| Compound | Space group | Theory | Result |
|---|---|---|---|
| LaY₂In₂ | Cmcm, orthorhombic | r2SCAN meta-GGA | interband ε2 (3 eV) 11; interband ε2 (5 eV) 5.1 |
| Sr₂PtAg | Amm2, orthorhombic | r2SCAN meta-GGA | interband ε2 (0.5 eV) 12; interband ε2 (0.75 eV) 12; interband ε2 (1 eV) 7.3; interband ε2 (1.25 eV) 9.1; interband ε2 (1.5 eV) 18; interband ε2 (2 eV) 12 |
| Rh₅Cu₅B₂ | F4̄3m, cubic | r2SCAN meta-GGA | interband ε2 (3 eV) 17; interband ε2 (5 eV) 5.8 |
| Ba₂CaPtO₆ | Fm3̄m, cubic | r2SCAN meta-GGA | interband ε2 (3 eV) 0.18; interband ε2 (5 eV) 3.8 |
| InRh4S8 | F-43m | r2SCAN meta-GGA | interband ε2 (0.5 eV) 11; interband ε2 (0.75 eV) 1.7; interband ε2 (1 eV) 2.0; interband ε2 (1.25 eV) 3.8; interband ε2 (1.5 eV) 5.4; interband ε2 (2 eV) 7.5 |
| Sr₂Pd₂Al | C2/c, monoclinic | r2SCAN meta-GGA | interband ε2 (0.5 eV) 63; interband ε2 (0.75 eV) 50; interband ε2 (1 eV) 45; interband ε2 (1.25 eV) 29; interband ε2 (1.5 eV) 21; interband ε2 (2 eV) 12 |
| Mn7ZnN2 | P4/mmm | r2SCAN meta-GGA | interband ε2 (3 eV) 13; interband ε2 (5 eV) 9.2 |
| Hf₄BiSbP₂ | P6̄m2, hexagonal | r2SCAN meta-GGA | interband ε2 (0.5 eV) 54; interband ε2 (0.75 eV) 44; interband ε2 (1 eV) 33; interband ε2 (1.25 eV) 27; interband ε2 (1.5 eV) 24; interband ε2 (2 eV) 15 |
| WNi2Ir2 | C2/m | r2SCAN meta-GGA | interband ε2 (0.5 eV) 105; interband ε2 (0.75 eV) 60; interband ε2 (1 eV) 44; interband ε2 (1.25 eV) 38; interband ε2 (1.5 eV) 37; interband ε2 (2 eV) 34 |
| KLi₂Au₂As₂ | R3̄m, rhombohedral | r2SCAN meta-GGA | interband ε2 (3 eV) 5.3; interband ε2 (5 eV) 9.2 |
| NbRh₄Ga₃ | Pmma, orthorhombic | r2SCAN meta-GGA | interband ε2 (0.5 eV) 47; interband ε2 (0.75 eV) 40; interband ε2 (1 eV) 43; interband ε2 (1.25 eV) 29; interband ε2 (1.5 eV) 24; interband ε2 (2 eV) 19 |
| BaMgPd₂ | R3̄m, rhombohedral | r2SCAN meta-GGA | interband ε2 (0.5 eV) 61; interband ε2 (0.75 eV) 23; interband ε2 (1 eV) 16; interband ε2 (1.25 eV) 13; interband ε2 (1.5 eV) 7.4; interband ε2 (2 eV) 8.1 |
| La₂MgCu | P4/mmm, tetragonal | r2SCAN meta-GGA | interband ε2 (0.5 eV) 48; interband ε2 (0.75 eV) 41; interband ε2 (1 eV) 35; interband ε2 (1.25 eV) 26; interband ε2 (1.5 eV) 22; interband ε2 (2 eV) 17 |
| Y₅GaAl₄ | P4/mmm, tetragonal | r2SCAN meta-GGA | interband ε2 (3 eV) 15; interband ε2 (5 eV) 4.3 |
| CuZn₆Ga₂ | Immm, orthorhombic | r2SCAN meta-GGA | interband ε2 (3 eV) 12; interband ε2 (5 eV) 3.5 |
| Cu₆ZnGa₂ | C2/m, monoclinic | r2SCAN meta-GGA | interband ε2 (0.5 eV) 54; interband ε2 (0.75 eV) 34; interband ε2 (1 eV) 16; interband ε2 (1.25 eV) 10; interband ε2 (1.5 eV) 8.5; interband ε2 (2 eV) 11 |
| CdPo | F4̄3m, cubic | r2SCAN+rVV10 | interband ε2 (3 eV) 7.7; interband ε2 (5 eV) 7.1 |
| V₅W₄Pd | P4/mmm, tetragonal | r2SCAN meta-GGA | interband ε2 (0.5 eV) 119; interband ε2 (0.75 eV) 80; interband ε2 (1 eV) 63; interband ε2 (1.25 eV) 46; interband ε2 (1.5 eV) 34; interband ε2 (2 eV) 23 |
| SrTa₂Nb₂O₆ | P4/mmm, tetragonal | r2SCAN meta-GGA | interband ε2 (0.5 eV) 5.5; interband ε2 (0.75 eV) 5.5; interband ε2 (1 eV) 4.4; interband ε2 (1.25 eV) 7.2; interband ε2 (1.5 eV) 8.0; interband ε2 (2 eV) 7.9 |
| Yb | Fm3̄m, cubic | r2SCAN meta-GGA | interband ε2 (3 eV) 7.6; interband ε2 (5 eV) 1.7 |
| Ag4SF2 | P21/m | r2SCAN meta-GGA | interband ε2 (0.5 eV) 0.96; interband ε2 (0.75 eV) 2.2; interband ε2 (1 eV) 2.4; interband ε2 (1.25 eV) 2.4; interband ε2 (1.5 eV) 2.6; interband ε2 (2 eV) 3.2 |
| Ir7Sn4B3 | P63/m | r2SCAN meta-GGA | interband ε2 (0.5 eV) 57; interband ε2 (0.75 eV) 48; interband ε2 (1 eV) 33; interband ε2 (1.25 eV) 28; interband ε2 (1.5 eV) 22; interband ε2 (2 eV) 14 |
| La₂CoAuC | P4/mmm, tetragonal | r2SCAN meta-GGA | interband ε2 (0.5 eV) 69; interband ε2 (0.75 eV) 27; interband ε2 (1 eV) 23; interband ε2 (1.25 eV) 26; interband ε2 (1.5 eV) 21; interband ε2 (2 eV) 16 |
| W2AlB2 | P4/mbm | r2SCAN meta-GGA | interband ε2 (0.5 eV) 11; interband ε2 (0.75 eV) 8.4; interband ε2 (1 eV) 9.0; interband ε2 (1.25 eV) 9.6; interband ε2 (1.5 eV) 9.5; interband ε2 (2 eV) 12 |